Calculations on Li2TaNbO6 [No. 148] with LDA yield an energy of formation of -3.0 eV per atom.

With RPBE, we obtain for In2Al2O3S3 [No. 146] (remark: doubtful: it includes the strain energy of another functional's geometry) an energy of formation of -1.1 eV per atom.

With SevenNet-l3i5 (machine-learned potential), we obtain for FeCoPt3Ni3 [P-4m2] an energy of formation of -0.1 eV per atom.

In the lab, CdSiO3 (phase not stated) shows a formation enthalpy of -283.9 kcal/mol (298 K). With SevenNet-0 (machine-learned potential), we obtain for CdSiO3 [No. 44] an energy of formation of -1.9 eV per atom.

With PBE, we obtain for MgZn3O4 [Amm2] an energy of formation of -1.7 eV per atom.

Calculations on ordered Mg0.5Zn0.5Te [No. 156] with PBEsol yield an energy of formation of -0.6 eV per atom.

Calculations on Sn2GeSiO8 [P2] with r2SCAN yield an energy of formation of -2.1 eV per atom.

Calculations on NdFe4B4 [No. 86] with PBE yield an energy of formation of -0.4 eV per atom.